DFT results

[r2SCAN+rVV10 with independent particles and HSE06's gap] SnPbO2 (Pmma), gap: HSE06, wavelength: 808, thickness: 500: spread of the onset of absorption between polarisations = 1.68 eV, absorption coefficient at 808 nm = 1.12 per μm, limiting solar efficiency of a film 500 nm thick = 19.3 %, electronic permittivity by independent particles = 6.62
[DFT (PBE)] YLi3Sb2 (P-3m1): net moment = 0.0 μB/atom
[r2SCAN+U+rVV10] Cs2CuVCl6 (P-3m1): density = 3.78 g/cm³, energy above competing phases = -17 meV/atom
[DFT (PBE)] ZnB2O4 (Pc): net moment = 0.0 μB/atom
[r2SCAN+U] Fe3MnLi4O8 (P-1): volume = 9 Å³/atom
[DFT (PBE)] MgGe(BO3)2 (R-3): energy of formation = -2.3 eV/atom
[hybrid DFT (HSE06)] AlSrLiF6 (LiSAF): calculated least direct gap = 9.88 eV; vs experimental value: optical gap = 10.4 eV (optical absorption edge)
[the learned potential PET-OMATPES, at its own relaxed structure and not DFT's] CoBaP2 (Cmcm): volume in a learned potential, at its own relaxed structure = 24.88 Å³ per atom, formation energy in a learned potential, at its own relaxed structures = -0.792 eV per atom, energy above rivals in a learned potential, at its own relaxed structures = 156 meV per atom